Task: estimate the r²SCAN result for tetragonal TlAu₂PO₄ (#121).
Answer: hole mass (harmonic mean over directions) 1.104 m_e and median energy of the optical transitions 5.926 eV

Q: What does r2SCAN+D3(BJ) give for Ga6S2Se2Te5 (C2/m)?
A: The density is 5.447 g/cm³, the mean distance to the nearest neighbour is 2.508 Å, the lattice constant a is 20.18 Å, the lattice constant b is 3.766 Å, the lattice constant c is 10.55 Å and the β of the conventional cell is 103.5 °.